{"compound": "CH3CH(CH3)OH* → CH3CH(CH3)O* + H* on ethylbenzene-precovered Mo(110) (1.7 molecules/nm²)", "system": "1.75 nm² cell, PhEt: ethylbenzene", "method": "harmonic transition-state theory on RPBE//rev-vdW-DF2", "remark": "the search may have missed a lower arrangement of the layer; any barrier to entering the layer is left out; may be too fast, as any rise to the separated fragments isn't counted", "log10 of the reactive sticking coefficient at 300 °C, neglecting site blocking by the layer": -8.4}
{"compound": "reaction HI* → H* + I* on Ru(0001) precovered with 1.3 dmpd per nm²", "system": "1.59 nm² cell, dmpd: 2,4-dimethylpentadienyl", "method": "harmonic transition-state theory on rev-vdW-DF2", "remark": "this method missed its lab check on clean surfaces' barriers; any barrier to entering the layer is left out; the saddle is mainly another motion than the bond's breaking", "log10 of the reactive sticking coefficient at 300 °C, neglecting site blocking by the layer": 0.0}
{"compound": "HCHO* dissociation to HCO* + H* on CH2CHCH2/Rh(111) with 3.0 CH2CHCH2 species/nm²", "system": "1.01 nm² cell", "method": "harmonic transition-state theory on r2SCAN+rVV10//rev-vdW-DF2", "remark": "the same calculation in rev-vdW-DF2 missed its lab check on clean surfaces' barriers; any barrier to entering the layer is left out; the slab's lower magnetic state isn't used", "log10 of the reactive sticking coefficient at 300 °C, neglecting site blocking by the layer": 0.0}
{"compound": "the reaction CH3OH* → CH3O* + H* on Ir(111) precovered with 2.9 PF3 per nm²", "system": "1.03 nm² cell", "method": "harmonic transition-state theory on r2SCAN+rVV10//rev-vdW-DF2", "remark": "the same calculation in rev-vdW-DF2 missed its lab check on clean surfaces' barriers; any barrier to entering the layer is left out", "log10 of the reactive sticking coefficient at 300 °C, neglecting site blocking by the layer": -2.2}
{"compound": "Si3H8* → SiH3SiHSiH3* + H* on the Mo/Si-terminated (110) surface of tetragonal MoSi2", "method": "harmonic transition-state theory on r2SCAN+rVV10//rev-vdW-DF2", "remark": "the same calculation in rev-vdW-DF2 missed its lab check on barriers; it probably has a faster way to split", "reactive sticking coefficient at 300 °C (log10)": 0.0}